First-principles data

According to hybrid DFT (HSE06), the Au_Si–B_Si pair in Si (charge 0, spin 1, about C1 symmetry, nucleus: Si with 4 Si at 2.35 to 2.36 Å, 6.82 Å from the atom with the most spin) (remark: the ground state is unsure; the isotropic part lacks core polarization) has a smallest-magnitude principal value of the ²⁹Si hyperfine tensor of -8.57 MHz, a ²⁹Si A-tensor principal component of second-largest magnitude of -8.91 MHz and a ²⁹Si HF tensor principal value Aii (largest in magnitude) of -15.7 MHz.